First-principles data

crystal; case; theory; remark; Hf···O separation of the attacked centre and the leaving atom [angstrom]; distance between the attacked Hf and the O of the molecule [angstrom]; O–H distance (O from the molecule, H the transferred atom) [angstrom]; d(O_leaving–H_transferred) [angstrom]
amorphous-phase HfO2; reaction Hf-O + H2O → Hf-OH + H-O of one molecule with one Hf-O bond, at one 2.21 Å bond picked as typical, with the attacked Hf bonded to 6 O, and the leaving O to 4 Hf at angles of 92°, 97° and 121° to the bond, in the product; r2SCAN+rVV10; "a learned potential made the glass; other bonds change too"; 3.16; 2.25; 1.37; 1.04